Computed values

Within r2SCAN+rVV10, the 180° domain wall on (100) in polar orthorhombic (Pca21) ZrO2 (with the tetragonal pattern reversed and the polar layers in register, strained across the polar axis by 0% along a and -1.5% along b) is found to have a mean bond length of Zr (inside a domain) of 2.154 Å, a mean bond length of Zr (at the wall) of 2.166 Å and a mean bond length of Zr (at the moving wall's transition state) of 2.157 Å.